Q: What does r²SCAN+U give for the (100) surface of AgCoPO4 (space group P-1) (ending in O over O and AgP)?
A: The filled surface states above valence top is 0.11 eV and the tensile surface stress averaged over directions is 1.6 N/m.

Q: What does HSE06 hybrid DFT give for a Li dopant on a Mg site (Li_Mg) in orthorhombic Mg2 O1 Se1 (space group Pmmn, orthorhombic) (2a position with (x, y, z) = (0.25, 0.25, 0.17))?
A: The transition level above valence band (0/-1) is 0.05 eV and the transition level below conduction band (0/-1) is 3.52 eV.

Task: estimate the r2SCAN meta-GGA result for the (10-10) surface of La6PtSn2 (space group P-62m) (ending in half a plane of La2Pt over La).
Answer: tensile surface stress averaged over directions 0.3 N/m

Task: estimate the HSE06 hybrid DFT result for a Hg vacancy (V_Hg) in rhombohedral Hg1 In4 P4 S1 (space group R3m, rhombohedral).
Answer: transition level above valence band (+2/-1) 0.42 eV, transition level below conduction band (+2/-1) 0.75 eV, transition level above valence band (-1/-2) 0.65 eV and transition level below conduction band (-1/-2) 0.51 eV

Q: What does r2SCAN meta-GGA give for the (010) surface plane of orthorhombic C3 Cr1 Sc2 (space group Pbam, orthorhombic) (terminated by C over Sc)?
A: The outer atoms move out from slab middle (C) is -0.22 Å.

Task: estimate the r²SCAN+rVV10 result for a neutral Cl vacancy (V_Cl) in orthorhombic ordered CsI₀.₂₅Cl₀.₇₅ (space group Cmmm, orthorhombic) (Wyckoff position 4e at (0.25, 0.25, 0), Cl-rich limit).
Answer: formation energy 4.7 eV

Q: What does r²SCAN+rVV10 give for the (112̄0) surface plane of trigonal ordered Mg₀.₅Hg₀.₅Se (space group P3m1, trigonal) (terminated by MgHgSe₂ over MgHgSe₂, from the bulk band edges)?
A: The ionization potential is 5.7 eV.

Task: estimate the r²SCAN+rVV10 result for the (101̄7) surface plane of rhombohedral Ba8 P1 Pt3 (space group R3̄m, rhombohedral) (terminated by 2 Ba over 2 Ba).
Answer: work function 2.6 eV